Computed values

1. AlN [P63mc], S substituting for N at a mixed (a+c) threading dislocation, b = 1/3⟨11-23⟩, line direction [0001], slip plane (1-100), lowest-energy core found, one defect every 10.0 Å along the line: r²SCAN shortest interatomic distance to S at the core in charge state 0 2.28 Å, Löwdin charge on S at the dislocation core in charge state 0 -0.29 e, separation between the most favourable binding site and the centre of the dislocation core in charge state 0 3.7 Å, Voronoi excess volume, before segregation, of its most favourable core site at charge 0 17.2 %